We ran r2SCAN on MoFeB (Pnma) and found that its 44 component of the elastic stiffness tensor in Voigt notation is 200 GPa, its 55 component of the elastic stiffness tensor in Voigt notation is 159 GPa and its 66 component of the elastic stiffness tensor in Voigt notation is 233 GPa.
When La₂RuB₁₀ (Pbam) is calculated with r2SCAN, the 44 component of the elastic stiffness tensor in Voigt notation is 116 GPa, the 55 component of the elastic stiffness tensor in Voigt notation is 114 GPa and the 66 component of the elastic stiffness tensor in Voigt notation is 202 GPa.
We ran r2SCAN on Y₄Ag₃In₂ (C2/m) and found that its 46 component of the elastic stiffness tensor in Voigt notation is -0.6 GPa.
When Bi2NiRuO8 (Cmmm) is calculated with r²SCAN+U, the 44 component of the elastic stiffness tensor in Voigt notation is 86.9 GPa, the 55 component of the elastic stiffness tensor in Voigt notation is 73.3 GPa and the 66 component of the elastic stiffness tensor in Voigt notation is 34.5 GPa.
When Sr3CuNb2O9 (C2/m) is calculated with r2SCAN, the 11 component of the elastic stiffness tensor in Voigt notation is 211 GPa, the 12 component of the elastic stiffness tensor in Voigt notation is 98.7 GPa, the 13 component of the elastic stiffness tensor in Voigt notation is 85.1 GPa, the 22 component of the elastic stiffness tensor in Voigt notation is 290 GPa, the 23 component of the elastic stiffness tensor in Voigt notation is 105 GPa and the 33 component of the elastic stiffness tensor in Voigt notation is 275 GPa.
When CuIrTe₄ (C2/m) is calculated with r²SCAN+rVV10, the 11 component of the elastic stiffness tensor in Voigt notation is 88.6 GPa, the 12 component of the elastic stiffness tensor in Voigt notation is 51.8 GPa, the 13 component of the elastic stiffness tensor in Voigt notation is 24.2 GPa, the 22 component of the elastic stiffness tensor in Voigt notation is 113 GPa, the 23 component of the elastic stiffness tensor in Voigt notation is 19.3 GPa and the 33 component of the elastic stiffness tensor in Voigt notation is 109 GPa.
When ZrCu₂Al₂ (P4/nmm) is calculated with r2SCAN, the 11 component of the elastic stiffness tensor in Voigt notation is 185 GPa, the 12 component of the elastic stiffness tensor in Voigt notation is 83.5 GPa, the 13 component of the elastic stiffness tensor in Voigt notation is 113 GPa, the 33 component of the elastic stiffness tensor in Voigt notation is 162 GPa, the 44 component of the elastic stiffness tensor in Voigt notation is 60.8 GPa and the 66 component of the elastic stiffness tensor in Voigt notation is 74.2 GPa.
We ran r2SCAN on MgMnIr2 (P4/mmm) and found that its 11 component of the elastic stiffness tensor in Voigt notation is 358 GPa, its 12 component of the elastic stiffness tensor in Voigt notation is 71.5 GPa, its 13 component of the elastic stiffness tensor in Voigt notation is 146 GPa, its 33 component of the elastic stiffness tensor in Voigt notation is 281 GPa, its 44 component of the elastic stiffness tensor in Voigt notation is 143 GPa and its 66 component of the elastic stiffness tensor in Voigt notation is 70.1 GPa.
When Ba₆In₂NF (Fm3̄m) is calculated with r²SCAN+rVV10, the 11 component of the elastic stiffness tensor in Voigt notation is 47.0 GPa, the 12 component of the elastic stiffness tensor in Voigt notation is 22.8 GPa and the 44 component of the elastic stiffness tensor in Voigt notation is 17.8 GPa.
When Zn₂Ge₂AsP₃ (C2) is calculated with r2SCAN, the 46 component of the elastic stiffness tensor in Voigt notation is 0.1 GPa.
We ran r2SCAN on TiTaC2 (R-3m) and found that its 11 component of the elastic stiffness tensor in Voigt notation is 595 GPa, its 12 component of the elastic stiffness tensor in Voigt notation is 145 GPa, its 13 component of the elastic stiffness tensor in Voigt notation is 159 GPa, its 33 component of the elastic stiffness tensor in Voigt notation is 564 GPa, its 44 component of the elastic stiffness tensor in Voigt notation is 232 GPa and its 14 component of the elastic stiffness tensor in Voigt notation is 20.1 GPa.
When Tl₄GeS₄ (Cc) is calculated with r²SCAN+rVV10, the 46 component of the elastic stiffness tensor in Voigt notation is 2.2 GPa.
When CuAg₉ (P4/mmm) is calculated with r2SCAN, the 11 component of the elastic stiffness tensor in Voigt notation is 154 GPa, the 12 component of the elastic stiffness tensor in Voigt notation is 71.2 GPa, the 13 component of the elastic stiffness tensor in Voigt notation is 97.1 GPa, the 33 component of the elastic stiffness tensor in Voigt notation is 125 GPa, the 44 component of the elastic stiffness tensor in Voigt notation is 46.2 GPa and the 66 component of the elastic stiffness tensor in Voigt notation is 19.0 GPa.
We ran r²SCAN+rVV10 on Y₂NiSb₄ (P4̄m2) and found that its 11 component of the elastic stiffness tensor in Voigt notation is 137 GPa, its 12 component of the elastic stiffness tensor in Voigt notation is 73.5 GPa, its 13 component of the elastic stiffness tensor in Voigt notation is 41.3 GPa, its 33 component of the elastic stiffness tensor in Voigt notation is 121 GPa, its 44 component of the elastic stiffness tensor in Voigt notation is 31.4 GPa and its 66 component of the elastic stiffness tensor in Voigt notation is 61.0 GPa.
When Rb₂W₂O₃(O₂)₄·3H₂O (P1̄) is calculated with r2SCAN, the 45 component of the elastic stiffness tensor in Voigt notation is -2.0 GPa, the 46 component of the elastic stiffness tensor in Voigt notation is -3.1 GPa and the 56 component of the elastic stiffness tensor in Voigt notation is -1.0 GPa.
We ran r²SCAN+rVV10 on CaCuCrTe3 (P21/m) and found that its 46 component of the elastic stiffness tensor in Voigt notation is 0.9 GPa.